DFT results

WC predicts that a neutral oxygen interstitial (O_{i}) in Al8NP7 (P-4m2) (64-atom supercell, elemental reference states) (remark: doubtful: it includes the strain energy of another functional's geometry) has an E_form of -1.82 eV.